Calculated properties

Q: What does DFT (r2SCAN) give for a two-dimensional (2D) nanosheet of WMoTe4 (Pmn21) (1 layer)?
A: The work function is 4.49 eV.

Task: estimate the DFT-PBE result for the (110) surface of Na3Pb2 (C2/m) (10.1 Å film).
Answer: work function 2.41 eV